Computed values

Crystal	System	Functional	Remark	Result
silicon oxycarbide (amorphous, 9 at% C, 0 at% H, model formula Si₄₂C₁₀O₆₄)	reaction Si-O + H2O → Si-OH + H-O of one molecule with one Si-O bond, reaction at the bond whose TS lies lowest of those examined	r2SCAN on r2SCAN+rVV10 geometries	barely checked against measurements; the glass is a bond-switching model; probably about 0.2 eV too low, to judge by coupled cluster on molecules	activation energy relative to the molecule's lowest-energy state next to the bond 0.36 eV
Ge-doped GaAs (F-43m, 8.1×10²⁰ cm⁻³, 3.7% of As sites substituted)	non-SOC calculation, ordered array of neutral impurities, host at its undoped r2SCAN lattice constants	HSE06 on r2SCAN geometries	not checked against measurements	number of valence-band holes per acceptor 1; calculated host bandgap before doping 1.318 eV
gaseous WBr4	-	ωB97M(2)//PBE0-D3(BJ)	-	broken-symmetry (BS) singlet energy referenced to the triplet 28.0 kJ/mol
substitutional P on the S site of freestanding single-layer Janus MoSSe (2H phase)	-	dielectric-dependent range-separated hybrid r2SCAN	a charge is only barely stable; such values missed their lab check	E(1+/0) - E_VBM 0.07 eV; E_CBM - E(1+/0) 2.52 eV; charge-state transition energy E(+1/0) on the absolute vacuum scale -6.26 eV